First-principles data

crystal  symmetry  system  method  defect luminescence FWHM at 300 K [eV]  Huang-Rhys factor of the defect
zinc-blende AlP  F-43m  Li on Al's site  the study of a defect (r2SCAN, along one configuration coordinate)  0.35  8.3
niningerite (magnesium monosulfide)  -  nitrogen-for-sulfur substitution  the study of a defect (r2SCAN, along one configuration coordinate)  0.59  29.1
Cd₅Se₄S  P3m1  phosphorus-for-sulfur substitution  the study of a defect (r2SCAN+rVV10, along one configuration coordinate)  0.26  10.2
magnesium heptaboride  Imma  molybdenum-for-boron substitution  the study of a defect (r2SCAN, along one configuration coordinate)  0.29  3.6
cinnabar (HgS)  P3221  Ag on Hg's site  the study of a defect (r2SCAN+rVV10, along one configuration coordinate)  0.32  18.7
Cu₂GeO₃  Cc  scandium-for-germanium substitution  the study of a defect (r2SCAN, along one configuration coordinate)  0.28  4.5
MgP2  Pna21  V on P's site  the study of a defect (r2SCAN, along one configuration coordinate)  0.32  17.6
monoclinic hafnium dioxide  P2₁/c  yttrium-for-hafnium substitution  the study of a defect (r2SCAN, along one configuration coordinate)  0.63  21.7
m-zirconium oxide  -  chromium-for-zirconium substitution  the study of a defect (r2SCAN, along one configuration coordinate)  0.70  14.8
Sc2O3  R-3c  Sr on Sc's site  the study of a defect (r2SCAN, along one configuration coordinate)  0.73  18.0
ZB indium monophosphide  -  sodium-for-indium substitution  the study of a defect (r2SCAN+rVV10, along one configuration coordinate)  0.30  14.8
tetragonal yttrium oxide fluoride  -  calcium-for-yttrium substitution  the study of a defect (r2SCAN, along one configuration coordinate)  0.74  31.3